Computed values

Compound & Symmetry & Theory & Result \\
\hline
strontium fluorosilicate (SrSiF$_6$) & R$\bar{3}$m & HSE06 & calculated least direct gap 10.07 eV \\
dirubidium selenide (Rb$_2$Se) & Pnma & HSE06 & calculated least direct gap 2.64 eV \\
TaBa$_2$SbO$_6$ & R3 & r2SCAN & calculated least direct gap 3.14 eV; calculated band gap with spin-orbit coupling 2.64 eV \\
CeCd2O2F4 & P-3m1 & HSE06 & calculated least direct gap 4.00 eV \\
AlZn$_3$AsTe$_3$ & R3m & HSE06 & calculated least direct gap 2.18 eV; calculated band gap with spin-orbit coupling 1.93 eV \\
PuK$_2$Cl$_6$ & C2/m & r²SCAN+rVV10 & calculated least direct gap 1.24 eV \\
ZrHgF$_6$ & R$\bar{3}$ & HSE06 & calculated least direct gap 6.34 eV \\
CdLu$_2$Te$_4$ & Fd$\bar{3}$m & HSE06 & calculated least direct gap 0.68 eV \\